DFT results

## TiAl2Cl8 (C2/c, monoclinic), point defect V_Al^×, 44-site supercell
r2SCAN+D3(BJ)-ATM results
total spin moment per cell: 5 μ_B
maximum spin magnetic moment on a single atom: 1.562 μ_B